We ran hybrid DFT (HSE06) on Al on Hf's site next to Ta on Hf's site in HfO2 (Pca21) (in its lowest form at each charge) (remark: the supercell may bias an open shell's anisotropy; not checked against measurements) and found that its CTL (0/-1) referenced to the valence band edge, cell volume changed hydrostatically by -1.5% is 5.049 eV, its CTL (0/-1) referenced to the valence band edge, cell volume changed hydrostatically by +1.5% is 4.939 eV, its ε(0/-1) − E_VBM at +2% biaxial (001) strain is 4.934 eV, its Fermi level above EV at which the stable charge state changes between 0 and -1, at -1% strain under uniaxial stress along [100] is 4.961 eV and its Fermi level above EV at which the stable charge state changes between 0 and -1, at +1% strain under uniaxial stress along [100] is 5.019 eV.